Calculated properties

According to LAK on r²SCAN geometries, a Ga atom (bonded to 4 O; 3.34 Å from the defect) at an O vacancy holding two H (charge 0; as two H on metals; the missing O was bonded to 1 Ga and 2 Zn; nearest metals Zn at 1.5 Å, Zn at 2.7 Å, Zn at 2.8 Å, Zn at 3.5 Å and Ga at 3.5 Å) in amorphous InGaZnO4 (remark: such values missed their lab check; a learned potential made the glass; the structure isn't a minimum in HSE06; includes a lasting rearrangement of the glass) has a C_Q (e²qQ/h) of ⁷¹Ga of 6.2 MHz.